orthorhombic MgGa₂GeN₄ (space group #25) by AK13 (remark: doubtful) -> hole mass (harmonic mean over directions) 1.445 m_e
triclinic C₁₁H₈BrN₃O (space group #2), external pressure of 3 GPa by rev-vdW-DF2 (remark: doubtful) -> hole mass (harmonic mean over directions) 1.851 m_e
cubic NaBa₄Ta₃O₁₂ (space group #229) by HSE06 (remark: doubtful) -> hole mass (harmonic mean over directions) 0.975 m_e
rhombohedral COSe (space group #160), external pressure of 1 GPa by rev-vdW-DF2 -> hole mass (harmonic mean over directions) 1.935 m_e
hexagonal BaHSeI (space group #186), at the lattice parameters of BaHSI by GGA-PBEsol (remark: doubtful) -> hole mass (harmonic mean over directions) 1.886 m_e
triclinic C₂Cl₁₆Si₆ (space group #2), external pressure of 3 GPa by LDA (remark: doubtful) -> hole mass (harmonic mean over directions) 2.601 m_e
2H-YCuO₂ (space group #194), under biaxial strain of -4.5% in the (0001) plane, other dimensions fixed by vdW-DF-cx (remark: doubtful) -> hole mass (harmonic mean over directions) 6.888 m_e
rhombohedral NaLuTe₂ (space group #166) by rSCAN -> hole mass (harmonic mean over directions) 0.325 m_e
tetragonal SrCuSeF (space group #129), ε_biax = -1.5% in the (001) plane by GGA-PBEsol (remark: doubtful) -> hole mass (harmonic mean over directions) 0.597 m_e
orthorhombic CH₄N₂Se (space group #18) by HSE06+D3 (remark: doubtful) -> hole mass (harmonic mean over directions) 1.365 m_e
tetragonal KCuH₃ (space group #139) by r²SCAN -> hole mass (harmonic mean over directions) 0.252 m_e, elastic constant C11 48.53 GPa, elastic constant C12 -6.34 GPa, elastic constant C13 17.43 GPa, elastic constant C33 40.99 GPa
CuAlC4N4 (space group P-43m) by r²SCAN (remark: doubtful) -> hole mass (harmonic mean over directions) 4.787 m_e
triclinic C₄H₂₀Cl₆Ir₂O₆ (space group #2), ε_biax = +0.8% in the (001) plane by rVV10 (remark: doubtful) -> hole mass (harmonic mean over directions) 8.285 m_e
orthorhombic Al₄SiO₄ (space group #36) by GGA-PBEsol (remark: doubtful) -> hole mass (harmonic mean over directions) 4.092 m_e
tetragonal lithium metaarsenite (space group #129) by MGGAC -> hole mass (harmonic mean over directions) 0.475 m_e, median energy of the optical transitions 4.569 eV
tetragonal SrAl₂ZrO₆ (space group #123) by GGA-PBEsol -> hole mass (harmonic mean over directions) 0.793 m_e
SnPb3O6 (space group R3) by r2SCAN+rVV10 (remark: doubtful: two programs disagree under rev-vdW-DF2) -> hole mass (harmonic mean over directions) 1.175 m_e
monoclinic Ag₂MgSiSeTe₃ (space group #8) by TASK -> hole mass (harmonic mean over directions) 0.400 m_e
PtC2O4 (space group P21/c) by WC -> hole mass (harmonic mean over directions) 1.624 m_e
In3AlP2Sb2 (space group Cm) by r²SCAN (remark: doubtful) -> hole mass (harmonic mean over directions) 0.352 m_e
anti-B-sesquioxide-type magnesium nitride (space group #12) by r²SCAN (remark: doubtful) -> hole mass (harmonic mean over directions) 0.597 m_e
trigonal NaLiZnS₂ (space group #156), under biaxial strain of +1.5% in the (0001) plane, other dimensions fixed by TASK -> hole mass (harmonic mean over directions) 0.995 m_e
rhombohedral phosphorus (space group #166) by LDA -> hole mass (harmonic mean over directions) 1.062 m_e; vs expt.: P (black phosphorus, Cmce): hole mass 0.146 m_e (single crystal, cyclotron mass, field perpendicular to bc plane, 1.3-3.2 meV, cyclotron resonance)
Pb2Ti4O9F2 (space group C2/m), +2% biaxial strain in the (010) plane by GGA-PBEsol -> hole mass (harmonic mean over directions) 3.403 m_e, energy relative to the unstrained cell 4.101 meV/atom, mean in-plane stress, positive in tension 3.247 GPa
C2N4O4S3 (space group C2/c), at 3 GPa by r2SCAN+D3(BJ) -> hole mass (harmonic mean over directions) 2.091 m_e
tetragonal ordered Rb₀.₅K₀.₅P₃ (space group #124) by GGA-PBEsol (remark: doubtful) -> hole mass (harmonic mean over directions) 0.448 m_e
trigonal ordered Al₀.₅Ga₀.₅N (space group #156), external pressure of 3 GPa by r²SCAN -> hole mass (harmonic mean over directions) 0.699 m_e
tetragonal potassium hexabromoplatinate (space group #128) by GGA-PBEsol (remark: doubtful) -> hole mass (harmonic mean over directions) 1.114 m_e
orthorhombic YGa₃Al₂N₆ (space group #21) by GGA-PBEsol (remark: doubtful) -> hole mass (harmonic mean over directions) 2.210 m_e
tetragonal BeCd₄S₅ (space group #82), ε_biax = +1.5% in the (001) plane by GGA-PBEsol -> hole mass (harmonic mean over directions) 0.357 m_e, energy relative to the unstrained cell 1.839 meV/atom, mean in-plane stress, positive in tension 0.947 GPa
trigonal Pb₅ZnS₃Te₃ (space group #156) by WC (remark: doubtful: the gap is so narrow that the bands may be inverted) -> hole mass (harmonic mean over directions) 0.386 m_e
BaZn2Si2O7 (space group Cmcm), +4.5% shear strain between [100] and [001] by GLLB-SC -> hole mass (harmonic mean over directions) 2.724 m_e